Simulation summary

crystal	space group	case	theory	remark	result
Zr3S4Se2	-	two-dimensional crystal	DFT (PBEsol)	doubtful	CBM effective mass 0.39 m_0
Fe3GeO4	I-42m	-	SevenNet-0 (machine-learned potential)	not the ground state	volume per atom 13.3 Å³ per atom
trigonal Hf3SSeTe4	P3m1	under 8 GPa	DFT (r2SCAN)	-	density of electronic states g(E) within roughly 0.2 eV on either side of the Fermi level 0.232 states/eV per atom
cubic Al4Rh4Ir4In3Cd	P-43m	-	DFT-LDA	doubtful: it includes the strain energy of another functional's geometry	formation energy per atom -0.50 eV atom⁻¹
trigonal HfSc2N3	P-3m1	-	PET-OMAD-S (machine-learned potential)	-	bulk elastic modulus 212 GPa
monoclinic Ti5ScN6	C2/m	under 2 GPa	DFT (PBEsol)	-	density of electronic states g(E) within roughly 0.4 eV on either side of the Fermi level 0.372 states/eV per atom
tetragonal MoW3O12	I4mm	+2.4% uniaxial deformation along [100], cell otherwise fixed	DFT (r2SCAN)	doubtful	extinction coefficient k at 589 nm 0.517
orthorhombic W3MoTe8	Imm2	under biaxial strain of -2% in the (010) plane	LAK	-	computed band gap 0.89 eV